Computed values

harmonic transition-state theory on RPBE//rev-vdW-DF2 predicts that the reaction Rh(hfac)* + H* → Rh* + Hhfac* on Rh(111) (Hhfac: hexafluoroacetylacetone (enol), hfac: hexafluoroacetylacetonate) (remark: the saddle is only one stage's, and another may be higher; DFT didn't follow the whole path) has a log10 of the forward rate constant in s⁻¹ (200 °C, per site at unit coverages) of 1.0, a log10 of the forward rate constant in s⁻¹ (300 °C, per site at unit coverages) of 3.0, a log10 of the forward rate constant in s⁻¹ (400 °C, per site at unit coverages) of 4.4 and a log10 of the backward rate constant in s⁻¹ (300 °C, per site at unit coverages) of 6.7.

r²SCAN predicts that a Ga atom (bonded to 4 O; to 5 O without the defect; 3.52 Å from the defect) at an O vacancy holding one H (charge -1; as H on metal; the missing O was bonded to 3 Ga; nearest metals Ga at 1.5 Å, Ga at 1.7 Å, Ga at 2.2 Å, Ga at 2.9 Å and Ga at 3.4 Å) in Ga2O3 in the amorphous state (remark: not checked against measurements; a learned potential made the glass; metals trap two of the electrons, and in HSE06 such forms are almost never as stable as charge +1; includes a lasting rearrangement of the glass; without the cell's charged background, about 0.2 eV higher per unit of positive charge; with the core hole its sign may differ) has an initial-state Ga 1s binding-energy shift (relative to its element's mean in the defect-free film) of -0.22 eV and an initial-state Ga 1s binding-energy shift (relative to the same atom without the defect) of -0.24 eV.

r2SCAN+rVV10 predicts that a Br atom (bonded to Al of the surface) of reacted HBr (split into Br (on Al) and H (on Al)) on bare Al(111) (coverage 0.91 per nm²) (remark: other products may be lower) has a bond length Br-Al (to the surface) of 2.37 Å and a height above the adsorbate-free surface's top heavy atom of 2.7 Å.

r²SCAN gives H at an interstitial site in amorphous In-Zn oxide (In:Zn = 1:1 at. ratio) (charge -1, with H bonded to Zn at 1.65 Å, In at 1.94 Å, and 2.43 Å from the nearest O) (remark: a learned potential made the glass; this method's wavenumbers just missed their lab check) a highest harmonic wavenumber of H of 1512 cm-1 and a Bader charge of H of -0.45 e.

LAK ΔSCF on r2SCAN geometries gives the nearest metal to an H on metal at interstitial H (charge -1) in amorphous oxide with a metal composition of In:Ga:Zn = 3:2:1 (remark: not checked against measurements; a learned potential made the glass; some sites aren't minima in HSE06; most sites probably have a lower form) a scatter (1σ) of the core-level In 3d binding-energy shift (over 4 sites where that is In) of 0.25 eV.

ωB97M-V//r2SCAN+rVV10 predicts that SiF4 adsorbed on hydroxylated monoclinic HfO2(-111), with 2.3 terminal OH, 2.3 bridging OH and 2.3 H2O per nm² (coverage 0.76 per nm², intact) (remark: not checked against measurements; a bond of the surface opens) has an adsorption energy (negative if bound) of -2.02 eV.

DLPNO-CCSD(T)/CBS//B3LYP-D4 plus ωB97M-V/SMD solvation predicts that the aqueous reaction Si(NH2)3(NHSi(NH2)3) + H3PO4 → Si(NH2)4 + Si(NH2)3(OP(O)(OH)2) (undissociated molecules at 1 mol/L in pure water, no explicit solvent) (remark: checked against only a few measurements) has a Gibbs energy of reaction at 25 °C of -77.9 kJ/mol.

ωB97M-V/SMD//B3LYP-D4 with 12 explicit outer waters predicts that [PtCl5(H2O)]⁻ dissolved in water (octahedral, singlet) has a total intrinsic atomic orbital charge on the outer waters of 0.02 e.

r2SCAN+rVV10 gives anatase TiO2 with 4 F for O and 1 Ti vacancy in 16 formula units (lowest arrangement found, stress-free, space group C2, the ideal anatase cell's axes a ≤ b) (remark: not checked against measurements; includes local shifts around the defects) a mean polar displacement of Ti along a of 0.006 Å, a mean polar displacement of Ti along b of 0.006 Å, a mean polar displacement of Ti along c of 0.000 Å and an ionic polarization from formal charges of 1.7 μC/cm².

transition-state theory on rev-vdW-DF2//r2SCAN+rVV10 gives benzoic acid adsorbed on clean ruthenium (0001) surface (1.01 nm² cell) (remark: this method missed its lab check on desorption) a Arrhenius activation energy of molecular desorption (250 °C) of 2.91 eV, a log10 of the rate constant of molecular desorption in s⁻¹ (150 °C) of -15.2, a log10 of the rate constant of molecular desorption in s⁻¹ (250 °C) of -8.6, a log10 of the rate constant of molecular desorption in s⁻¹ (350 °C) of -4.1 and a log10 of the rate constant of molecular desorption in s⁻¹ (450 °C) of -0.9.

rev-vdW-DF2 predicts that SiBr3N(CH3)2 adsorbed on Si-terminated TaSi2(10-12) has a zero-point energy change on adsorption of 0.02 eV, a net Bader charge on the adsorbate of 0.01 e, a work function change on adsorption (one adsorbate per 1.53 nm²) of -0.35 eV and a highest harmonic wavenumber of the adsorbate of 3031 cm-1.

r2SCAN+rVV10 predicts that the band of the bend of OH bonded to Si (mixed with the rock of CH3 bonded to N; the higher in wavenumber of 2 such; 2 modes per cell) at the reacting site before the step O-H* + O-Hf(C5H5)(NMe2)2* → (O)2Hf(C5H5)(NMe2)* + HNMe2 (earlier: HfCp(NMe2)3 binds at O-H and loses NMe2 as HNMe2) on a-SiO2 (4.1 OH/nm²) (1.5 nm² cell) (remark: such values missed their lab check in r2SCAN+rVV10; one small patch, and a learned potential made the glass) has a harmonic wavenumber of the band's lowest mode of 1117 cm-1 and a harmonic wavenumber of the band's highest mode of 1149 cm-1.

r2SCAN+rVV10 predicts that lutetium-doped wurtzite AlN (4.17% of cation sites) (stress-free, one quasi-random Al46Lu2N48 cell, uniform polarization reversal through the layered hexagonal structure) (remark: not checked against measurements) has a switching barrier of 217.5 meV per formula unit, an energy of the reversed state relative to the start, with the dopants left in place of 0.0 meV per formula unit and a spontaneous polarization (half the charge switched along c) of 132.0 μC/cm².

r2SCAN+rVV10 predicts that a t-Hf0.5Zr0.5O2 (001) slab in vacuum (P42/nmc, 6 cation layers) (indexed on a 3.6 × 3.6 × 5.2 Å cell, Hf and Zr in alternate planes, with 1 × (O added as a peroxide) on each face per 26 Å² cell) (remark: not checked against measurements; rough) has an energy of a triplet state above the singlet of 3.9 eV.

LAK ΔSCF on r2SCAN geometries predicts that an In atom (with a share of the trapped electrons; neighbours O at 2.14, 2.22 and 2.27 Å; nearest metal Zn at 2.80 Å; 3.99 Å from the defect) at interstitial H (charge -1; as a hydroxyl; nearest metals Ga at 2.3 Å, Zn at 2.6 Å, Ga at 2.7 Å, Ga at 3.0 Å and In at 3.6 Å) in amorphous InGaZnO4 of low density (5.24 g/cm³) (remark: not checked against measurements; a learned potential made the glass; metals trap two of the electrons, and in HSE06 such forms are almost never as stable as charge +1; without the cell's charged background, about 0.2 eV higher per unit of positive charge) has a core-level In 3d binding-energy shift (relative to its element's mean in the defect-free film) of -0.21 eV.

DD-RSH-CAM predicts that H_O in ceria (CeO2) (remark: this charge state isn't settled) has a distance from the H atom to its nearest neighbour, O (charge +3) of 0.96 Å, a displacement of the H atom from the lattice site (charge +3) of 1.93 Å, a distance from the H atom to its nearest neighbour, Ce (charge +1) of 2.44 Å, a displacement of the H atom from the lattice site (charge +1) of 0.00 Å, a distance from the H atom to its nearest neighbour, Ce (charge 0) of 2.43 Å and a displacement of the H atom from the lattice site (charge 0) of 0.05 Å.

transition-state theory on HSE06-D3(BJ)//r2SCAN+rVV10 gives the reaction [C2F3O2]* + HfCp(NMe2)3 → NMe2* + [C2F3O2]Hf(C5H5)(NMe2)2 (HfCp(NMe2)3 = (cyclopentadienyl)tris(dimethylamido)hafnium) at a full inhibitor layer of CF3COOH (bound by CF3COOH + NH2* → C2O2F3* + NH3; 3.4 per nm²) on a-Si3N4 with an areal density of 4.3 per nm² for NH2 and 4.3 per nm² for NH (1.16 nm² cell, gas at 10 Pa) (remark: not checked against measurements; a higher saddle may lie on the way; its edge-sharing tetrahedra may be unusually reactive; one patch of a glass that a learned potential made; the slab has a lower form; with estimated vibrations) a log10 of the rate constant of the reaction from the adsorbed state in s⁻¹ (250 °C) of -19.5.

HSE06 on r2SCAN+rVV10 geometries predicts that zinc blende Al0.67Sc0.33N with La on 2.08% of the cation sites (stress-free, one quasi-random Al31Sc16LaN48 cell) (remark: not checked against measurements) has an energy relative to the wurtzite phase of 116.9 meV per formula unit.

GGA-PBEsol predicts that an isolated Rh adatom on Ir(110) has a distance to the nearest Ir atom (at the easiest hop's saddle) of 2.42 Å, a height above the clean surface's outermost atom (at the easiest hop's saddle) of 1.31 Å, a Bader charge (at the easiest hop's saddle) of 0.07 e and a magnitude of its Hirshfeld spin moment (at the easiest hop's saddle) of 0.00 μB.

RPBE//rev-vdW-DF2 predicts that SiH2I2* on Co/Si-terminated CoSi(100) (remark: the same calculation in rev-vdW-DF2 missed its lab check on binding energies; an adsorbate has partly split; some starts fell apart, so it may be short-lived) has a harmonic free energy of adsorption at 10 Pa (200 °C) of 0.07 eV, a harmonic free energy of adsorption at 10 Pa (300 °C) of 0.34 eV and a harmonic free energy of adsorption at 10 Pa (400 °C) of 0.60 eV.

PBEsol on r2SCAN+rVV10 geometries predicts that perovskite LaAlO3 ((001) film at -3% biaxial strain, space group I4/mcm, pseudocubic axes a ≤ b) (remark: not checked against measurements) has a mean Born effective charge of La along a of 4.36 e, a mean Born effective charge of La along b of 4.36 e, a mean Born effective charge of La along c of 4.67 e, a mean Born effective charge of Al along a of 2.89 e, a mean Born effective charge of Al along b of 2.89 e and a mean Born effective charge of Al along c of 2.91 e.

PBE0-D3(BJ)/SMD//B3LYP-D4 gives the aqueous cleavage of the As-O bond of As(OH)2-OAs(OH)2 (a cluster model of the native oxide of a III-V compound of As) by acid hydrolysis with H3O⁺ (3 further explicit waters, etchant at 1 mol/L, associative path) (remark: this method missed its lab check; in ωB97M-V/SMD it lies below a neighboring minimum, so is no barrier from that side; probably too high, as the hydronium must stay beside the bond) a Gibbs energy of the first transition state relative to the separated reactants (As-O forms, 25 °C) of 59.0 kJ/mol and a Gibbs energy of the second transition state relative to the separated reactants (As-O breaks and H transfer, 25 °C) of 51.4 kJ/mol.

r²SCAN gives an O atom (bonded to 4 In; 3.22 Å from the defect) at an O vacancy (charge +2; the missing O was bonded to 3 In; nearest metals In at 2.0 Å, In at 2.3 Å, In at 2.7 Å, In at 3.2 Å and In at 3.3 Å) in amorphous In-Zn-O with In:Zn = 5:1 (remark: not checked against measurements; a learned potential made the glass; without the cell's charged background, about 0.2 eV higher per unit of positive charge; with the core hole its sign may differ) an initial-state O 1s binding-energy shift (relative to its element's mean in the defect-free film) of 0.91 eV and an initial-state O 1s binding-energy shift (relative to the same atom without the defect) of 0.27 eV.

HSE06 + Boltzmann transport with a constant mean free path gives Li2Sr3 in P42/mnm (r2SCAN structure) (remark: the same calculation in r2SCAN missed its lab check; the structure isn't fully relaxed; the mean Hall coefficient's sign depends on the scattering that is assumed) an ordinary weak-field Hall coefficient at 295 K (negative if electron-like) (field along a) of 9.11 ×10⁻¹⁰ m³/C, an ordinary weak-field Hall coefficient at 295 K (negative if electron-like) (field along c) of -9.60 ×10⁻¹⁰ m³/C and an ordinary weak-field Hall coefficient at 295 K (negative if electron-like) (averaged over directions) of 2.87 ×10⁻¹⁰ m³/C.